First-principles data

With the Bethe-Salpeter equation (on r2SCAN's bands), we obtain for CeSiO₄ (space group Cmcm) a lowest singlet exciton binding energy from the Bethe–Salpeter equation of 0.608 eV, an energy of the first bright exciton relative to the lowest singlet exciton of 136 meV, a first bright exciton's total oscillator strength of 0.39 per nm³, an oscillator strength of the first bright exciton along its strongest polarization direction of 1.2 per nm³ and a ΔEST of 3.2 meV.
With r²SCAN, we obtain for the Li-Cu-Al-Sn compound Li₄Cu₂AlSn (space group P4̄m2) a width of the transparency window above the lowest plasmon of 0.00 eV, a bandwidth of hyperbolic dispersion of 0.00 eV, a chroma in the L*a*b* color space of 76, a L* value of 90, an a* (CIE 1976 L*a*b*) of -10 and a CIELAB b* of 75.
With r2SCAN+rVV10, we obtain for Li2SnGeS4 (space group Ama2) a volume of 21 A^3/atom.
Calculations on Ba₅O₄(O₂) (space group Cm) with r2SCAN, of the electrons alone, at long wavelengths yield a n of 1.961 and a birefringence of 0.042.
With r²SCAN, we obtain for BaPd2Si2 (space group I4/mmm) a solar absorptance of a flat surface of 40 %, a −ε1/ε2 at 633 nm of 0.81, a reflectance at 633 nm of 68 % and a light transmittance τv of a layer of thickness 10 nm under daylight illumination of 43 %.
Calculations on TaF5 (space group C2/m) with HSE06 yield a calculated direct gap Eg^dir of 8.02 eV, a calculated E_gap with SO coupling of 7.97 eV, a ρ of 4.12 g/cc and a decomposition energy (negative if stable) of -790 meV per atom. Experimentally, TaF5 (monoclinic, C2/m) has a density of 5.1 g/cm³.
With r2SCAN, of the electrons alone, at long wavelengths, we obtain for InAlTe2 (space group Pmn21) a birefringence of 0.698 and a n of 3.460.
With r²SCAN, we obtain for rock-salt ScP (space group Fm-3m) a r2SCAN electron-phonon resistivity at room temperature in the lowest-resistivity direction of 15.60 μΩ·cm, a ρ_max/ρ_min over crystal directions in r2SCAN of 1, a phonon-limited electrical resistivity at 77 K from the Ziman formula of 0.90 μΩ·cm, a temperature coefficient of the phonon-limited resistivity at room temperature in r2SCAN of 0.43 % per K, a Drude relaxation time at room temperature (r2SCAN) of 43.0 fs and a Drude plasma frequency calculated with r2SCAN of 2.70 eV.